Computed values

crystal	symmetry	case	observed	method	remark	surface energy σ [J m-2]
Hf2TiCN2	Imm2	(010) surface, 11.3 Å film	-	GGA-PBE	-	1.49
VTaC2	P4/mmm	(110) surface, 10.9 Å film	-	SevenNet-0 (machine-learned potential)	-	1.37
hexagonal close-packed palladium	-	(101̄0) surface, 14.4 Å film	Pd (fcc, Fm-3m): mean surface energy = 2.1 J/m²	BLYP	doubtful	0.89
fluorite-type lanthanum dihydride	Fm3̄m	(1 1 0) surface, 5.9 Å film	-	GGA-PBE	doubtful: it includes the strain energy of another functional's geometry	0.86
Co1 Ni1 Si4	R3̄m	(112̄0) surface, 3.8 Å film	-	GGA-PBEsol	doubtful: it includes the strain energy of another functional's geometry	1.75
MgHg2Zn3O6	C2	(100) surface, 10.1 Å film	-	GGA-PBE	doubtful: it includes the strain energy of another functional's geometry	0.58
bcc iron	Im3̄m	(0 0 1) surface, 9.9 Å film	Fe (Im-3m): mean surface energy = 1.95 J/m² (in ultra high vacuum or helium)	EAM (force field)	-	2.46
cesium lead bromide	Pnma	(0 1 0) surface, 9.0 Å film	-	revPBE	doubtful: it includes the strain energy of another functional's geometry	0.07
PtNiGeSi	P21/m	(010) surface, 7.1 Å film	-	LDA	doubtful: it includes the strain energy of another functional's geometry	1.79
C1 La1 Lu1 O1	R3m	(112̄0) surface, 3.6 Å film	-	GGA-PBEsol	-	1.12
Cu1 Sn4	Ccce	(0 1 0) surface, 18.1 Å film	-	GGA-PBE	-	0.36
TaPbSe2	P-6m2	(11-20) surface, 3.4 Å film	-	PET-OMAD-S (machine-learned potential)	-	0.91
α-Zr	P63/mmc	(11-20) surface, 6.4 Å film	Zr (α (hcp), P63/mmc): mean surface energy = 1.9 J/m²	r²SCAN	doubtful: the cell's symmetry or starting geometry may have kept it from a lower structure	1.79
ZrTiN2	R-3m	(10-10) surface, 4.5 Å film	-	PET-OMAD-S (machine-learned potential)	-	2.96
ordered Sb₂Se₁.₅Te₁.₅	C2/m	(0 1 0) surface, 8.3 Å film	-	revPBE	doubtful: it includes the strain energy of another functional's geometry	0.07
Cd3SSeTe	Imm2	(100) surface, 8.9 Å film	-	GGA-PBEsol	doubtful: it includes the strain energy of another functional's geometry	0.30
4H-Ag	P63/mmc	(0001) surface, 4.7 Å film	Ag (Fm-3m): mean surface energy = 1.14 J/m² (crystal-vapour)	SCC-DFTB (tight binding)	-	1.02
ordered Ta₀.₅Nb₀.₅N	P3̄m1	(101̄0) surface, 5.0 Å film	-	WC	doubtful: it includes the strain energy of another functional's geometry	2.44
lutetium nickel borocarbide	I4/mmm	(1 0 0) surface, 3.4 Å film	-	GGA-PBEsol	-	2.44
aluminum nitride	F4̄3m	(1 1 0) surface, 7.7 Å film	-	PET-OMAD-S (machine-learned potential)	-	2.36
MgPt2Al	P21	(001) surface, 10.0 Å film	-	GGA-PBEsol	-	1.32
CsCl-type ScCd	-	(1 1 0) surface, 12.3 Å film	-	PET-MAD-S 1.6 (machine-learned potential)	-	1.24
silica	I4₁/amd	(1 0 0) surface, 3.5 Å film	SiO2 (amorphous, fused silica): mean surface energy = 0.3 J/m² (approximate, solid-vapour)	GGA-PBEsol	-	1.00
Mn1 Na1 Sb1	P4/nmm	(1 0 0) surface, 10.8 Å film	-	GGA-PBEsol	not the ground state	0.64
c-boron nitride	-	(1 1 0) surface, 12.7 Å film	-	rSCAN	doubtful: it includes the strain energy of another functional's geometry	3.01
α-PbO2-type germanium dioxide	-	(0 0 1) surface, 7.3 Å film	-	GGA-PBEsol	doubtful: it includes the strain energy of another functional's geometry	1.51
Ag3Br2I	I4/mmm	(110) surface, 8.7 Å film	-	PBE+D3	doubtful: it includes the strain energy of another functional's geometry	0.33
hcp rhodium	-	(0001) surface, 4.3 Å film	-	WC	doubtful: it includes the strain energy of another functional's geometry	2.30
Mo2 Ta1 W2	C2/m	(1 0 0) surface, 6.5 Å film	-	EAM (force field)	-	2.92
SrCeO3	P3m1	(11-20) surface, 3.9 Å film	-	MACE-MPA-0+D3(BJ) (machine-learned potential)	-	0.97
cobalt	Fd3̄m	(0 0 1) surface, 5.9 Å film	Co (phase not stated): mean surface energy = 2.282 J/m² (high temperature, printed temperature unit doubtful)	MEAM (force field)	-	2.04
ordered AlP₀.₄As₀.₆	Imm2	(1 0 0) surface, 7.9 Å film	-	PET-OMat-S (machine-learned potential)	-	0.76